DFT results

[Boltzmann equation in r²SCAN+rVV10] MgCd2ZnSe4 (I-4): off-diagonal share of the lattice thermal conductivity at room temperature from r2SCAN Boltzmann transport = 2.00 %, max/min LTC anisotropy at room temperature (DFT-r2SCAN + BTE) = 1.09, lowest directional κL at room temperature (r2SCAN, phonon BTE) = 4.80 W m-1 K-1, mean ratio of phonon line width to phonon frequency at room temperature (DFT-BTE, r2SCAN) = 1.50 %, r²SCAN+rVV10 κl,avg at room temperature = 5.07 W m-1 K-1
[DFT (r2SCAN)] SrCa2Mg (P4mm): modulus of elasticity in shear = 10 GPa, elastic modulus (E) = 26 GPa
[DFT (r2SCAN)] BaGePd3 (Imma): modulus of elasticity in shear = 27 GPa, elastic modulus (E) = 73 GPa
[G0W0 with spin-orbit coupling] double perovskite Ca2O6SbSc: calculated VBM–CBM gap = 6.69 eV
[DFT (r2SCAN)] Ga2O5Si (Pnnm), temperature: 300: lattice thermal conductivity along the c axis at room temperature (BTE, r2SCAN) = 6.03 W m-1 K-1
[DFT (r2SCAN)] hexagonal Al2CaO4: modulus of elasticity in shear = 46 GPa, elastic modulus (E) = 117 GPa
[DFT (r2SCAN)] Mg3N4SnSr (Cm): bulk modulus B = 106 GPa
[DFT (r2SCAN)] rocksalt CTi (Fm-3m): ρ = 4.91 g cm⁻³, ΔE vs. competing phases = -47 meV per atom, energy of cohesion = 7.12 eV per atom, DOS at EF = 0.12 per eV per atom [experiment: density = 4.93 g/cm³ (face-centred cubic, 298 K), cohesive energy = 1370 kJ/mol (B1)]